Simulation summary

formula & symmetry & case & theory & remark & surface energy [J/m2] \\
\hline
SrRhGe$_3$ & No. 107 & (100) surface plane, 6.6 Å thick film & HSE06 & doubtful: it includes the strain energy of another functional's geometry & 0.90 \\
Mg2Zn3S5 & Imm2 & (100) surface, 3.9 Å film & rMS-RPBEl & doubtful: it includes the strain energy of another functional's geometry & 0.31 \\